- Cl6 Cs1 In1 K1 Sc1 [R3, no. 146]: MACE-MPA-0 (machine-learned potential) bulk modulus 16 GPa
- Y2Se3 [C2/c]: PET-MAD-S 1.6 (machine-learned potential) bulk modulus 44 GPa